{"formula": "chalcopyrite AlAgS2", "case": "Fe on the Al site (Fe_Al), x_Fe = 25%", "xc": "hybrid DFT (HSE06)", "cell length a [Å]": 5.733, "unit-cell parameter c [Å]": 10.46, "⟨d⟩ from the doped site to its 4 NNs [Å]": 2.286, "volumetric strain based on volume per atom [%]": 0.391}
{"formula": "ZrCoSi", "sg": "Pnma", "xc": "DFT (r2SCAN)", "cell length a [Å]": 6.454, "b lattice parameter [Å]": 3.845, "unit-cell parameter c [Å]": 7.074, "ρ [g/cm3]": 6.744, "mean nearest-neighbour distance [Å]": 2.454, "min. internuclear distance [Å]": 2.324}